Computed values

harmonic transition-state theory on RPBE//rev-vdW-DF2 run on the reaction NH3* → NH2* + H* on Mo(321) precovered with 7.2 Br per nm², 1.11 nm² cell finished: log10 of the forward rate constant in s⁻¹ at 200 °C = 3.7, log10 of the forward rate constant in s⁻¹ at 300 °C = 5.3, log10 of the forward rate constant in s⁻¹ at 400 °C = 6.4, log10 of the reverse rate coefficient in s⁻¹ per surface site at 300 °C, for unit coverages of the reacting species = -2.0